Simulation summary

| crystal | space group | case | method | remark | result |
|---|---|---|---|---|---|
| VTi3O8 | C2/m | - | MACE-MPA-0 (machine-learned potential) | - | lowest optical phonon at the zone centre (negative if imaginary) -75.59 cm⁻¹ |
| Pb3Pd8Si | P-6m2 | pressure: 4 GPa | DFT (PBEsol) | - | density of states within about 0.4 eV of the Fermi level 0.441 states/eV per atom |
| TcReO6 | P4/mmm | - | DFT (LDA) | - | calculated band gap 0.0 eV |
| SnGe7Se8 | Cm | - | DFT (LDA) | doubtful: it includes the strain energy of another functional's geometry | energy of formation -0.2 eV per atom |
| Sc3GaO6 | R3 | - | DFT (r2SCAN) | - | mean electron mass 1.89 electron masses |
| AlRhCu | Pmmm | using the RuRhAl cell parameters | WC | - | density of states within about 0.2 eV of the Fermi level 0.458 states/eV per atom; mean Fermi velocity 6.204 10⁵ m/s |
| Ni2CoFe2 | I4mm | - | MACE-MPA-0 (machine-learned potential) | - | volume 11 Å³ per atom |
| Al2PAs | Pmn21 | - | DFT (LDA) | - | volume 21 Å³ per atom |
| Ga3B3N4P2 | P3m1 | - | rev-vdW-DF2 | - | lattice constant a 2.819 Å; lattice constant c 20.79 Å; density 4.174 g/cm³; mean distance to the nearest neighbour 1.879 Å |
| ZnS | P63/mmc | - | DFT (LDA) | doubtful: it includes the strain energy of another functional's geometry | energy relative to the P63mc (form 1) structure 298.4 meV/atom |
| MoTiBa2O6 | P4/mmm | - | PET-OMAD-S (machine-learned potential) | - | lowest optical phonon at the zone centre (negative if imaginary) 103.2 cm⁻¹ |
| Au2HgSn | P-6m2 | at 0.5 GPa | DFT (LDA) | - | change in volume -0.506 % |
| Al3Pt2 | P-3m1 | biaxially strained by -2.4% in the (0001) plane | DFT (PBEsol) | without LO-TO splitting | top optical phonon 365 cm⁻¹ |
| VBiTe4 | P2/m | biaxially strained by -2.4% in the (001) plane | DFT (PBEsol) | - | lattice constant a 5.839 Å; lattice constant b 3.694 Å; lattice constant c 7.737 Å; density 7.701 g/cm³; mean distance to the nearest neighbour 2.733 Å; shortest distance from Te to its first shell of neighbours 2.653 Å |
| Hg2SSe | Amm2 | - | rev-vdW-DF2 | - | volume 24 Å³ per atom |
| Sn4Au3Pt | P2/m | - | rVV10 | doubtful: it includes the strain energy of another functional's geometry | energy of formation -0.2 eV per atom |